Computed values

rearranged hydroxylated h-La2O3(0001) (OH-terminated) + 1.7 adsorbed HCl/nm², removal of one surface atom as H2O(g), 1.20 nm² cell by RPBE//r²SCAN+rVV10 (remark: not checked against measurements; a rebuilt layer, which a real surface needn't reach; an upper bound) -> minimum removal energy over the sites sampled, any ligands coming from the surface 0.91 eV
initially bare Pt(111), after adsorbing 11.2 I per nm², removal of one surface atom as PtI2(g), 0.80 nm² cell by RPBE//r²SCAN+rVV10 (remark: not checked against measurements; a rebuilt layer, which a real surface needn't reach; an upper bound) -> minimum removal energy over the sites sampled, any ligands coming from the surface 1.59 eV